Simulation summary

formula & case & method & remark & result \\
\hline
SiF4 adsorbed on the Si-terminated (112) surface of tetragonal MoSi2 precovered with Si at 7.3 nm⁻² & surface cell area 1.24 nm² & rev-vdW-DF2 & the search may have missed a lower arrangement of the layer & maximum F-Si bond length within the adsorbate 1.58 Å \\
SiHF3 adsorbed on C54-TiSi2(111) with Si termination & - & rev-vdW-DF2 & a pose with a barely broken bond is lower; some starts fell apart, so it may be short-lived & maximum F-Si bond length within the adsorbate 1.59 Å; silicon–hydrogen bond length in the adsorbate 1.47 Å \\